NiSbS [P213, cubic] by r2SCAN+rVV10 => E_f -0.4 eV/atom
LiHf3N4 (lithium hafnium nitride) [I4/mmm, tetragonal] by r2SCAN+rVV10 => E_f -1.9 eV/atom
Cu2MgGeTe4 [I-42m, tetragonal] by HSEsol => E_f -0.4 eV/atom
Sb4Te3Se3 [Cm, monoclinic] by optB86b-vdW => E_f -0.2 eV/atom
Sr3Al2As4 (strontium aluminum arsenide) [C2/c, monoclinic] by r2SCAN+rVV10 => E_f -1.2 eV/atom
Sc2V3O8 (scandium vanadium oxide) [C2/m, monoclinic] by DFT-HSE06 => E_f -3.1 eV/atom
InTi4N3 (indium titanium nitride) [P63/mmc, hexagonal] by DFT-r2SCAN => E_f -1.6 eV/atom
Ti16Sn3WO40 (titanium tin tungsten oxide) [P1, triclinic] by DFT-r2SCAN => E_f -3.0 eV/atom